Computed values

## FrNdCdPo2Te [No. 63], (041) slab
r2SCAN+rVV10 results
surface energy: 0.43 J/m2

## CuCoSe2 [No. 111], (001) slab
DFT (r2SCAN) results
surface energy: 0.54 J/m2

## HfTi2Mn8Zn [No. 8], (11-1) slab
DFT (r2SCAN) results
surface energy: 1.93 J/m2

## Fe2P [P-62m], (20-21) surface
DFT (r2SCAN) results
surface energy: 1.55 J/m2

## CdGa6GeAs8 [P-42m], (110) surface
DFT (r2SCAN) results
surface energy: 0.66 J/m2

## Cu3GaTe4 [No. 121], (102) slab
r2SCAN+rVV10 results
surface energy: 0.57 J/m2

## Ba2ZnTeO6 [No. 225], (100) slab
r2SCAN+rVV10 results
surface energy: 1.42 J/m2

## Ti2VGa [No. 63], (001) slab
DFT-PBEsol results
surface energy: 2.23 J/m2

## CuCr4VOS7 [No. 160], (01-15) slab
DFT (r2SCAN) results
remark: may be polar
surface energy: 0.99 J/m2

## BeAl2SiN4 [Pmn21], (210) surface
DFT (r2SCAN) results
surface energy: 2.33 J/m2

## HgGa6GeAs8 [F-43m], (311) surface
DFT (r2SCAN) results
surface energy: 0.72 J/m2

## chalcopyrite copper thiogallate [No. 122], (102) slab
DFT (r2SCAN) results
surface energy: 0.61 J/m2

## Y2CoN2 [No. 139], (001) slab
DFT-PBEsol results
surface energy: 1.58 J/m2

## Cs4Mg3F10 [No. 64], (001) slab
DFT (r2SCAN) results
surface energy: 0.44 J/m2

## Ba2MgC6O6N6 [No. 148], (0001) slab
DFT (r2SCAN) results
surface energy: 0.39 J/m2

## sulvanite-type copper tantalum selenide, (100) slab
r2SCAN+rVV10 results
surface energy: 0.60 J/m2